Calculated properties

monoclinic Ga₂O₃, nearest-neighbor Ca(Ga)–Va(Ga) pair, charge -1, spin 1/2, on the Ga site with 4 O at a mean 1.84 Å and the Ga site with 6 O at a mean 2.00 Å, about C1 symmetry, nucleus: Ga with 5 O at 1.87 to 2.05 Å, 3.85 Å from the atom with the most spin / DD-PBE0 on HSE06 geometries (remark: the isotropic part lacks core polarization) / ⁶⁹Ga isotropic hyperfine coupling: -7.07 MHz / b(⁶⁹Ga) (axial hf term, A∥ = a + 2b): 0.65 MHz